| compound | system | method | remark | result |
|---|---|---|---|---|
| fluorite CaF₂ | substitutional Y impurity at the Ca site, M_tot = 1 μ_B at q = 0, M_tot = 0 μ_B at q = -1, metastable state at q = 0 | HISS | one charge is never the lowest (negative U); such values missed their lab check | PL FWHM (0 K, hole capture, initial charge -1) 0.59 eV |
| clean Nb(110) surface after uptake of 3.3 I atoms/nm² | in-plane supercell area: 0.92 nm2 | r²SCAN+rVV10 | from a provisional projection | ⟨ICOHP⟩ of intact Nb–Nb back bonds, before modification, surface Nb sites taking up 1 added I -2.13 eV; mean ICOHP of the intact Nb–Nb back bonds after modification, for surface Nb bonded to 1 added I -2.04 eV |
| SiO₂(101) (α-cristobalite, 4.9 single silanols/nm²) | band of the O-H stretch of weakly hydrogen-bonded OH bonded to Si (the lower in wavenumber of 2 such; 2 modes per cell) at the reacting site before the step O-H* + SiMe2(NMe2)2 → O-SiMe2(NMe2)* + HNMe2, slab model with a cell area of 1.6 nm² | DFT (PBEsol) | not checked against measurements; rough, from few k-points | in-plane infrared intensity I_x + I_y per cell 1100 km/mol |
| the aqueous cleavage of the Si-Ge bond of Si(OH)2-Ge on an edge of a ten-atom cage cut from silicon and capped with H, as on a (100) face, with Si elsewhere (a cluster model of SiGe) by OH⁻ | 3 further explicit waters, etchant at 1 mol/L, associative path | PBE0-D3(BJ)/SMD//B3LYP-D4 | this method missed its lab check; ωB97M-V's barriers for Ge and SiGe are far above those from measured etch rates | overall free-energy barrier ΔG‡ (25 °C, largest climb from the reactants or any earlier minimum) 66.6 kJ mol⁻¹; common logarithm of the transition-state theory (TST) rate per bond per second in 1 molar etchant at 25 °C 1.1 |